Computed values

When an MFM capacitor at V = 0 (film: Pca21 Hf0.5Zr0.5O2 (001), both electrodes: TiN (111) with Ti termination) (8 cation planes thick, ordered alloy, rock-salt TiN strained to fit the film, abrupt single-domain model, polarization counted from cubic fluorite, with 1/6 O added for each outermost cation at its top interface, polarized toward the top interface, planes counted from the interface that the polarization points away from) is calculated with r²SCAN+rVV10 (remark: not checked against measurements), the g(EF) for cation layer 1 is 0.24 per eV per cation, the g(EF) for cation layer 2 is 0.012 per eV per cation, the g(EF) for cation layer 3 is 0.0017 per eV per cation, the g(EF) for cation layer 4 is 0.00019 per eV per cation, the g(EF) for cation layer 5 is 0.00032 per eV per cation and the g(EF) for cation layer 6 is 0.0049 per eV per cation.